r2SCAN meta-GGA predicts that Ba2PdAu6Si [R-3m] has an EFG Vzz (Ba) of 0.73 ×10²¹ V/m², an EFG asymmetry parameter η at the Ba site of 0.00, a Ba NQCC (absolute value) of 4.17 MHz, a highest Ba NQR frequency of 2.09 MHz, an EFG Vzz (Pd) of -5.91 ×10²¹ V/m² and an EFG asymmetry parameter η at the Pd site of 0.00. r2SCAN meta-GGA gives Y3Rh2Si4 [C2/m] an EFG Vzz (Rh) of 6.17 ×10²¹ V/m² and an EFG asymmetry parameter η at the Rh site of 0.73.